DFT results

Crystal, Symmetry, Case, Theory, Remark, Result
Ru, "P63/mmc, No. 194", "randomly distributed Al_Ru substitutional defects, defect-to-lattice-site ratio 6.2:100", DFT (PBEsol), -, "RMS atomic displacement from lattice sites 0.03 Å; largest principal strain against the perfect crystal at equal volume (in any cell, uncertain by up to 2 points) 0.3 %"
"substrate-free ZrO2 film with a thickness of 3 cation layers, cut parallel to the (111) plane of the polar Pca21 crystal", -, "bulk polarization along c, pristine surfaces", r²SCAN+rVV10, this method missed its lab check, "Δd_1,2/d_bulk (cation layers counted from the positive-polarization face) -1.1 %; Δd_2,3/d_bulk (cation layers counted from the positive-polarization face) 0.0 %"
amorphous In-Ga-Zn oxide (In:Ga:Zn = 1:2:1), -, "Ga atom (bonded to 4 O at 1.82 to 1.91 Å) (the higher in coupling of 2 such), defect-free, quenched sample 1", r²SCAN with semicore states, such values missed their lab check; a learned potential made the glass, ⁷¹Ga quadrupolar coupling constant C_Q 23.2 MHz
"clean, distorted cubic TaN(100) surface", -, "surface Ta atom (bonded to 5 N, and to Si of the adsorbate; 0.6 Å below the adsorbate-free surface's top heavy atom) beside reacted SiMe3(NHSiMe3) (split into C3H10NSi (on Ta) and C3H9Si (on Ta)), adsorbed at a surface density of 0.65 × 10¹⁴ per cm²", PBEsol ΔSCF on r²SCAN+rVV10 geometries, "its lab check passed, but had no case like this; the thin slab distorts; the surface is metastable, as it has a lower form; the slab is probably too thin, so it may be 0.4 eV off; other products may be lower", binding energy offset of the tantalum 4f7/2 photoemission peak from the substrate's own peak -0.42 eV
amorphous Si3N4 with 4.3×10¹⁴ cm⁻² NH2 and 4.3×10¹⁴ cm⁻² NH, -, "reaction WF6 → WF5* + F* at a full inhibitor layer of acetic acid (bound by AcOH + NH2* → C2H3O2* + NH3; 4.3 per nm²), 10 Pa gas pressure, 1.16 nm² cell", transition-state theory on HSE06-D3(BJ)//r²SCAN+rVV10, "not checked against measurements; its edge-sharing tetrahedra may be unusually reactive; one patch of a glass that a learned potential made; the product can fall back, so it assumes a further step that takes 1 s; the slab has a lower form; with estimated vibrations", "log10 of net reaction events per site per second at 250 °C, disregarding competing reactions -5.4; log10 of net reaction events per site per second at 400 °C, disregarding competing reactions -6.9; log10 of net reaction events per site per second at 550 °C, disregarding competing reactions -7.9"
TiO2 anatase, -, "(100) film at -3% biaxial strain, space group Imma, the ideal anatase cell's axes, single domain at 0 K and fixed strain", DFT (LDA), the same calculation in r2SCAN+rVV10 missed its lab check; its symmetry isn't settled, "effective dielectric constant perpendicular to the film plane over a ±1 MV/cm field range 92.1; out-of-plane induced polarization at 1 MV/cm 8.07 μC cm⁻²; stored energy density U (E = 1 MV/cm, out of plane) 3.90 J/cm³"
the reaction Rh(CH2CHCH2)(CO)* → Rh(CH2CHCH2)* + CO* on Al/Rh-terminated RhAl(110), -, -, harmonic transition-state theory on RPBE//rev-vdW-DF2, -, "log10 k_fwd (s⁻¹) at 200 °C 3.1; log10 k_fwd (s⁻¹) at 300 °C 4.7; log10 k_fwd (s⁻¹) at 400 °C 5.9; log10 of the site-normalized backward rate constant in s⁻¹ at unit coverages, 300 °C 6.0"
am-InGaZnO4, -, "O atom (bonded to 3 Ga at 1.83 to 2.11 Å), pristine structure from quench run 1", LAK on r²SCAN geometries, such values missed their lab check; a learned potential made the glass, C_Q(¹⁷O) 5.72 MHz
Cl on O's site in amorphous In-Ga oxide (In:Ga = 2:1), -, "at an O site originally bonded to Ga at 1.85 Å, In at 2.17 Å, In at 2.18 Å, Ga at 2.23 Å, Fermi level at the conduction band minimum, against ½Cl2 and ½O2", DFT (r2SCAN), a learned potential made the glass; not checked against measurements; one site in one model; in a larger cell the conduction band may take its electrons, E_f (q = -1) 3.82 eV
GaAs, -, "Al substitutional on Ga (Al_{Ga}), 1 × 10²⁰ neutral defects per cubic centimeter", PBEsol (partly with r²SCAN force constants) + T-matrix and Boltzmann transport, the same calculation in r2SCAN missed its lab check, average inverse phonon lifetime due to defects at 0.5 THz 0.0053 ns⁻¹; average inverse phonon lifetime due to defects at 1 THz 0.10 ns⁻¹; average inverse phonon lifetime due to defects at 1.5 THz 0.80 ns⁻¹; average inverse phonon lifetime due to defects at 2 THz 5.7 ns⁻¹; average inverse phonon lifetime due to defects at 3 THz 31 ns⁻¹; average inverse phonon lifetime due to defects at 4 THz 4.7 ns⁻¹
Ru on W's site in amorphous W64B20N16, -, mean over sites, DFT (r2SCAN), not checked against measurements; a learned potential made the glass, energy of substitution with Ru and W chemical potentials taken from the bulk elements -0.23 eV
SiC, F-43m, "slip by 1/2[1-10] on (111), in the glide set", HSE06 on r²SCAN geometries, not checked against measurements; the cell has little or no gap, γ_us (normal relaxation only) 9784 mJ/m²
polar orthorhombic (Pca21) HfO2, -, "clamped to the polar phase's (111) plane at -3% biaxial strain, in its own lowest orientation", r²SCAN+rVV10, -, "effective coordination number of Hf 6.8; d_mean(Hf), bond length 2.109 Å; effective coordination number of O 3.4; d_mean(O), bond length 2.108 Å"
isolated system of one neutral krypton atom and one neutral iodine atom, -, "lowest state found, referenced to the free atoms", scalar-relativistic LDA, not checked against measurements, pair interaction energy at an interatomic distance of 2.2 Å 3.148 eV; pair interaction energy at an interatomic distance of 2.4 Å 1.298 eV; pair interaction energy at an interatomic distance of 2.6 Å 0.401 eV; pair interaction energy at an interatomic distance of 2.8 Å 0.003 eV; pair interaction energy at an interatomic distance of 3 Å -0.144 eV; pair interaction energy at an interatomic distance of 3.25 Å -0.174 eV
"Pt (111), bare", -, "reaction Ru(tmm)(CO)3 → Ru(tmm)(CO)2* + CO* (Ru(tmm)(CO)3 = tricarbonyl(trimethylenemethane)ruthenium), 1.07 nm² of surface per supercell", r²SCAN+rVV10, its electronic state is in doubt, "Bader atomic charge of the Ru atom taking part in the reaction, at the transition state 0.70 e; Bader atomic charge of the C atom taking part in the reaction, at the transition state 1.04 e"
Zn-doped polar orthorhombic Hf0.5Zr0.5O2 (Pca2₁) with Zn on 3.12% of cation sites and charge-compensating vacancies on 1.56% of O sites, -, "(111) film, 0% epitaxial strain, one Zr16Hf15ZnO63 SQS supercell", r²SCAN+rVV10, -, average Bader charge of Zn 1.37 e; average Bader charge of Hf 2.73 e; average Bader charge of Zr 2.69 e; average Bader charge of O -1.35 e
"O-deficient, Be-doped monoclinic Hf0.5Zr0.5O2 (P21/c), 6.25% of cation sites holding Be and 3.12% of O sites empty for charge neutrality", -, "no applied stress, one SQS realization with cell contents Hf15Zr15Be2O62", r²SCAN+rVV10, -, average Bader charge of Be 1.76 e; average Bader charge of Hf 2.72 e; average Bader charge of Zr 2.68 e; average Bader charge of O -1.36 e
"In-Ga-Zn oxide (amorphous, 2:1:2 metal atomic ratio)", -, "Zn atom (bonded to 4 O; 3.92 Å from the defect) at interstitial H (charge +1; as a hydroxyl; nearest metals Ga at 2.4 Å, In at 2.4 Å, In at 2.7 Å, Zn at 2.8 Å and Zn at 3.0 Å)", HSE06 on r²SCAN geometries, such values missed their lab check; a learned potential made the glass, C_Q(⁶⁷Zn) 30.7 MHz
gas-phase ion-pair formation e⁻ + tBuCHO → tBu⁺ + HCO⁻ + e⁻, -, "parent molecule: 2,2-dimethylpropanal", r²SCAN-D4//ωB97X-D3(BJ), not checked against measurements, thermochemical reaction threshold ΔE(0 K) 9.63 eV
transition state of the gas-phase reaction Hf(CH3O)3Cp + Si(OH)2(OSiH3)2 → Hf(OSi(OH)(OSiH3)2)(CH3O)3 + CpH, -, singlet path; second reactant: a molecular model of a geminal silanol; surface modeled: silica, ωB97X-D3(BJ), -, H···C separation in the nascent bond 1.38 Å; Mayer bond index for the forming H-C bond 0.50
PtF6(a) + SiI3(a) → PtF5(a) + SiFI3(a) step at the silicon-terminated (011) plane of PtSi (indexed with b < a < c), -, -, rev-vdW-DF2, "this method missed its lab check; a pose with a barely broken bond is lower; no saddle, as the path falls straight to the products; further bonds break past the saddle; the top lies below the separated reactants or products", peak energy of the proposed reaction pathway with respect to the separately adsorbed reactants -0.26 eV
gas-phase dissociation SnH2⁺ (in loosely held pieces) → SnH + H⁺, -, -, ωB97M-V//ωB97X-D3(BJ), not checked against measurements, energy of dissociation at 0 K 8.32 eV
"aqueous conversion of [Cu(CH3O3S)(H2O)5]⁺ (octahedral, doublet, ligand bound by 1 sulfuryl O) to [Cu(CH3O3S)(H2O)4]⁺ (square pyramidal, doublet, ligand bound by 1 sulfuryl O)", -, "balanced by liquid water; ligand, in any protonation state: methanesulfonate", LC-ωPBE-D3(BJ)/SMD//B3LYP-D4 with no outer waters, not checked against measurements, standard Gibbs free energy change at 25 °C -3.6 kJ mol⁻¹
the Σ9 (110) twist grain boundary in bcc W, -, -, PBEsol with spin–orbit coupling + Landauer transport, the same calculation in r2SCAN missed its lab check, specific resistance 1.96 fΩ m²; mean electron reflectivity 59.6 %; Landauer conductance per unit area 0.3034 ×10¹⁵ S/m²